Computed values

isolated Zr⁰–Cd⁰ atom pair, classical trajectories on the repulsive branch of the lowest potential curve found, at the stated c.m. energy by scalar-relativistic ωB97M-V (remark: not checked against measurements) → diffusion cross-section Q⁽¹⁾ at E = 100 eV 5.05 Å², diffusion cross-section Q⁽¹⁾ at E = 300 eV 3.18 Å², diffusion cross-section Q⁽¹⁾ at E = 1000 eV 1.81 Å², diffusion cross-section Q⁽¹⁾ at E = 3000 eV 0.969 Å²
an isolated pair of neutral B and Sb atoms, lowest electronic state found, classical scattering by the repulsive part of the potential, by centre-of-mass energy by scalar-relativistic r²SCAN (remark: not checked against measurements) → diffusion cross-section Q⁽¹⁾ at E = 100 eV 2.66 Å², diffusion cross-section Q⁽¹⁾ at E = 300 eV 1.49 Å², diffusion cross-section Q⁽¹⁾ at E = 1000 eV 0.694 Å², diffusion cross-section Q⁽¹⁾ at E = 3000 eV 0.294 Å²
isolated Cu⁰–Ag⁰ atom pair, classical trajectories on the repulsive branch of the lowest potential curve found, at the stated c.m. energy by scalar-relativistic Hartree-Fock (remark: not checked against measurements) → diffusion cross-section Q⁽¹⁾ at E = 100 eV 4.31 Å², diffusion cross-section Q⁽¹⁾ at E = 300 eV 2.68 Å², diffusion cross-section Q⁽¹⁾ at E = 1000 eV 1.45 Å², diffusion cross-section Q⁽¹⁾ at E = 3000 eV 0.788 Å²
an isolated pair of neutral Br and Re atoms, lowest electronic state found, classical scattering by the repulsive part of the potential, by centre-of-mass energy by scalar-relativistic ωB97M-V (remark: not checked against measurements) → diffusion cross-section Q⁽¹⁾ at E = 100 eV 4.91 Å², diffusion cross-section Q⁽¹⁾ at E = 300 eV 3.17 Å², diffusion cross-section Q⁽¹⁾ at E = 1000 eV 1.78 Å², diffusion cross-section Q⁽¹⁾ at E = 3000 eV 0.990 Å²
isolated Cd⁰–Xe⁰ atom pair, classical trajectories on the repulsive branch of the lowest potential curve found, at the stated c.m. energy by scalar-relativistic LDA (remark: not checked against measurements) → diffusion cross-section Q⁽¹⁾ at E = 100 eV 5.62 Å², diffusion cross-section Q⁽¹⁾ at E = 300 eV 3.63 Å², diffusion cross-section Q⁽¹⁾ at E = 1000 eV 2.07 Å², diffusion cross-section Q⁽¹⁾ at E = 3000 eV 1.11 Å²
an isolated pair of neutral Br and Hf atoms, lowest electronic state found, classical scattering by the repulsive part of the potential, by centre-of-mass energy by scalar-relativistic LDA (remark: not checked against measurements) → diffusion cross-section Q⁽¹⁾ at E = 100 eV 4.86 Å², diffusion cross-section Q⁽¹⁾ at E = 300 eV 3.09 Å², diffusion cross-section Q⁽¹⁾ at E = 1000 eV 1.73 Å², diffusion cross-section Q⁽¹⁾ at E = 3000 eV 0.967 Å²
isolated S⁰–Mn⁰ atom pair, classical trajectories on the repulsive branch of the lowest potential curve found, at the stated c.m. energy by scalar-relativistic PBE0 (remark: not checked against measurements) → diffusion cross-section Q⁽¹⁾ at E = 100 eV 3.00 Å², diffusion cross-section Q⁽¹⁾ at E = 300 eV 1.81 Å², diffusion cross-section Q⁽¹⁾ at E = 1000 eV 0.898 Å², diffusion cross-section Q⁽¹⁾ at E = 3000 eV 0.412 Å²
an isolated pair of neutral Kr and Xe atoms, lowest electronic state found, classical scattering by the repulsive part of the potential, by centre-of-mass energy by scalar-relativistic MP2 (remark: the same calculation in r2SCAN missed its lab check on noble gases' repulsion below 80 eV) → diffusion cross-section Q⁽¹⁾ at E = 100 eV 6.02 Å², diffusion cross-section Q⁽¹⁾ at E = 300 eV 3.53 Å²
isolated Y⁰–Ba⁰ atom pair, classical trajectories on the repulsive branch of the lowest potential curve found, at the stated c.m. energy by scalar-relativistic CCSD(T) (remark: not checked against measurements; less sure, as one determinant describes the pair poorly) → diffusion cross-section Q⁽¹⁾ at E = 100 eV 6.02 Å², diffusion cross-section Q⁽¹⁾ at E = 300 eV 3.67 Å², diffusion cross-section Q⁽¹⁾ at E = 1000 eV 1.94 Å², diffusion cross-section Q⁽¹⁾ at E = 3000 eV 1.03 Å²
an isolated pair of neutral Ne and Os atoms, lowest electronic state found, classical scattering by the repulsive part of the potential, by centre-of-mass energy by scalar-relativistic MP2 (remark: not checked against measurements) → diffusion cross-section Q⁽¹⁾ at E = 100 eV 3.32 Å², diffusion cross-section Q⁽¹⁾ at E = 300 eV 2.00 Å²
isolated Cr⁰–In⁰ atom pair, classical trajectories on the repulsive branch of the lowest potential curve found, at the stated c.m. energy by scalar-relativistic PBE0 (remark: not checked against measurements) → diffusion cross-section Q⁽¹⁾ at E = 100 eV 4.49 Å², diffusion cross-section Q⁽¹⁾ at E = 300 eV 2.68 Å², diffusion cross-section Q⁽¹⁾ at E = 1000 eV 1.42 Å², diffusion cross-section Q⁽¹⁾ at E = 3000 eV 0.750 Å²
isolated Ni⁰–Hg⁰ atom pair, classical trajectories on the repulsive branch of the lowest potential curve found, at the stated c.m. energy by scalar-relativistic CCSD(T) (remark: not checked against measurements; less sure, as one determinant describes the pair poorly) → diffusion cross-section Q⁽¹⁾ at E = 100 eV 4.63 Å², diffusion cross-section Q⁽¹⁾ at E = 300 eV 2.94 Å²